formula  case  method  remark  result
α-cristobalite SiO2(101) with 4.9 Q³ silanols/nm²  surface O atom (bonded to Si, and to Hf of the adsorbate; 0.3 Å below the adsorbate-free surface's top heavy atom) beside the adsorbed product of the step O-Hf(C5H5)(NMe2)2* + H → O-Hf(C5H5)(NMe2)* + HNMe2 (earlier: HfCp(NMe2)3 binds at O-H and loses NMe2 as HNMe2), coverage 0.61 per nm²  PBEsol ΔSCF on r²SCAN+rVV10 geometries  its lab check passed, but had no case like this; the product may have lower forms  core-level O 1s binding energy (from the vacuum level of the adsorbate-free surface, calibrated to one measured line) 536.52 eV; core-level O 1s binding-energy shift (relative to the substrate's own line) -1.42 eV
pristine surface of amorphous InGaZnO4  surface O atom (bonded to Ga, Zn and In, and to In of the adsorbate; 1.9 Å below the adsorbate-free surface's top heavy atom) beside intact adsorbed In(NMe2)3, coverage 0.86 per nm²  PBEsol ΔSCF on r²SCAN+rVV10 geometries  its lab check passed, but had no case like this; one small patch, and a learned potential made the glass  core-level O 1s binding energy (from the vacuum level of the adsorbate-free surface, calibrated to one measured line) 536.12 eV; core-level O 1s binding-energy shift (relative to the substrate's own line) 0.03 eV
TiN(001)/monoclinic HfO2(010)/TiN(001) capacitor  O atom (bonded to 4 Hf at 2.18 to 2.65 Å; 2.1 Å from the defect's centre; 3.8 Å into the monoclinic HfO2(010) from the electrode's outer plane) at interstitial H (1.7 Å into the monoclinic HfO2(010) from the electrode's outer plane) in a stack  PBEsol ΔSCF on r²SCAN geometries  atoms' shifts narrowly missed their lab check; one small model of the interface; the stack has a lower, rebuilt form; includes a wider rearrangement of the stack; atoms move off their sites; the oxide's binding energies are probably too high  core-level O 1s binding energy (from the Fermi level, calibrated to one measured line) 530.89 eV
bare NiAl(110)  O atom (bonded to C, and to 2 Al of the surface) of intact adsorbed HCHO, coverage 1.08 per nm²  PBEsol ΔSCF on r²SCAN+rVV10 geometries  its lab check passed, but had no case like this  core-level O 1s binding energy (from the Fermi level, calibrated to one measured line) 531.38 eV
Si(100)(2×1) with 0.5 ML NH2 and 0.5 ML H paired on each dimer, with NH2 confined to one side of the row  O atom (bonded to 2 Si of the surface) of reacted MoO2Cl2 (split into Cl2MoO (on N) and O (on Si)), coverage 0.85 per nm²  HSE06 ΔSCF on r²SCAN+rVV10 geometries  its lab check passed, but had no case like this; other products may be lower  core-level O 1s binding energy (from the vacuum level of the adsorbate-free surface, calibrated to one measured line) 535.51 eV
Ru(0001), with a quarter layer of O in hcp hollows (2×2)  O atom (bonded to 2 O) of intact adsorbed O3, coverage 0.99 per nm²  RPBE ΔSCF on r²SCAN+rVV10 geometries  at best metastable, as a reacted form is lower  core-level O 1s binding energy (from the Fermi level, calibrated to one measured line) 532.24 eV
amorphous HfO2 with 6.7 OH per nm²  O atom (bonded to C and Si; O-C 1.41 Å, O-Si 1.68 Å) of intact adsorbed Si(OEt)4, coverage 0.84 per nm²  r²SCAN ΔSCF on r²SCAN+rVV10 geometries  its lab check passed, but had no case like this; one small patch, and a learned potential made the glass; a bond of the surface opens  core-level O 1s binding energy (from the vacuum level of the adsorbate-free surface, calibrated to one measured line) 536.44 eV; core-level O 1s binding-energy shift (relative to the substrate's own line) 2.09 eV; initial-state part of the O 1s shift (relative to the substrate's own line) 0.63 eV; final-state (screening) part of the O 1s shift (relative to the substrate's own line) 1.46 eV
hydroxylated wurtzite ZnO(0001) (5.6 bridging OH/nm²)  surface O atom (bonded to H and Zn; accepting an H bond from O; 0.2 Å above the adsorbate-free surface's top heavy atom) beside the adsorbed product of the step O-H* + ZrCl4 → O-ZrCl3* + HCl, coverage 0.92 per nm²  r²SCAN ΔSCF on r²SCAN+rVV10 geometries  its lab check passed, but had no case like this; the slab has an unscreened polarization field; the slab's own field lowers the top's lines by roughly 0.2 eV against the substrate's; the product may have lower forms  core-level O 1s binding energy (from the vacuum level of the adsorbate-free surface, calibrated to one measured line) 534.14 eV; core-level O 1s binding-energy shift (relative to the substrate's own line) 0.86 eV; initial-state part of the O 1s shift (relative to the substrate's own line) -0.23 eV
bare α-Al2O3 (0001) substrate  surface O atom (bonded to 2 Al, and to Si of the adsorbate; 0.2 Å above the adsorbate-free surface's top heavy atom) beside reacted SiH3(NiPr2) (split into C6H16NSi (on Al and O) and H (on Al)), coverage 0.73 per nm²  PBEsol ΔSCF on r²SCAN+rVV10 geometries  its lab check passed, but had no case like this; other products may be lower  core-level O 1s binding energy (from the vacuum level of the adsorbate-free surface, calibrated to one measured line) 537.31 eV; core-level O 1s binding-energy shift (relative to the substrate's own line) 1.84 eV
bare cubic TaN(100), distorted  O atom (bonded to 2 H, and to Ta of the surface) of intact adsorbed H2O, coverage 0.65 per nm²  r²SCAN ΔSCF on r²SCAN+rVV10 geometries  its lab check passed, but had no case like this; the thin slab distorts; the surface is metastable, as it has a lower form; the slab is probably too thin, so it may be 0.4 eV off; at best metastable, as a reacted form is lower  core-level O 1s binding energy (from the Fermi level, calibrated to one measured line) 534.62 eV
bare Mo(110)  O atom (bonded to Ru) of intact adsorbed RuO4, coverage 0.89 per nm²  PBEsol ΔSCF on r²SCAN+rVV10 geometries  its lab check passed, but had no case like this; partly dissociated, with a bond stretched by over 18%; at best metastable, as a reacted form is lower; a charge-transfer final state, so the main line may lie higher  core-level O 1s binding energy (from the Fermi level, calibrated to one measured line) 530.17 eV
bare (110) face of RuAl  O atom (bonded to H and C, and to Ru of the surface) of intact adsorbed MeOH, coverage 1.00 per nm²  RPBE ΔSCF on r²SCAN+rVV10 geometries  its lab check passed, but had no case like this  core-level O 1s binding energy (from the Fermi level, calibrated to one measured line) 533.33 eV
β-Si3N4(0001) with 6.0 F and 6.0 NH per nm²  O atom (in C4H12HfO4; bonded to C and Hf; one of 2 alike) of reacted Hf(OMe)4 (turned into C4H12FHfO4 (with F from the slab, on Si)), coverage 0.67 per nm²  PBEsol ΔSCF on r²SCAN+rVV10 geometries  its lab check passed, but had no case like this; other products may be lower  core-level O 1s binding energy (from the vacuum level of the adsorbate-free surface, calibrated to one measured line) 536.30 eV
bare (010)-oriented β-Ga2O3 surface  surface O atom (bonded to H and 2 Ga; 0.2 Å below the adsorbate-free surface's top heavy atom) beside reacted acetylacetone (enol) (split into C5H7O2 (on Ga) and H (on O)), coverage 0.73 per nm²  HSE06 ΔSCF on r²SCAN+rVV10 geometries  its lab check passed, but had no case like this; the surface is metastable, as it has a lower form; other products may be lower  core-level O 1s binding energy (from the vacuum level of the adsorbate-free surface, calibrated to one measured line) 537.98 eV; core-level O 1s binding-energy shift (relative to the substrate's own line) 1.69 eV
orthorhombic Hf0.5Zr0.5O2 between W(001) electrodes  O atom (bonded to 2 Zr at 2.11 to 2.25 Å and 2 Hf at 2.21 to 2.34 Å; 4.3 Å into the orthorhombic Hf0.5Zr0.5O2 from the electrode's outer plane that the polarization points away from) in a stack  LAK ΔSCF on r²SCAN geometries  atoms' shifts narrowly missed their lab check; one small model of the interface; the oxide's binding energies are probably too high  core-level O 1s binding energy (from the Fermi level, calibrated to one measured line) 531.09 eV
hydroxylated anatase TiO2(001) surface (4.7 terminal OH/nm²)  surface O atom (bonded to Ti, and to Hf of the adsorbate; 0.2 Å below the adsorbate-free surface's top heavy atom) beside the adsorbed product of the step O-H* + HfCl4 → O-HfCl3* + HCl, coverage 0.78 per nm²  r²SCAN ΔSCF on r²SCAN+rVV10 geometries  its lab check passed, but had no case like this; the real surface's full reconstruction is left out; the product may have lower forms  core-level O 1s binding energy (from the vacuum level of the adsorbate-free surface, calibrated to one measured line) 535.67 eV; core-level O 1s binding-energy shift (relative to the substrate's own line) 0.02 eV; initial-state part of the O 1s shift (relative to the substrate's own line) -0.39 eV; final-state (screening) part of the O 1s shift (relative to the substrate's own line) 0.41 eV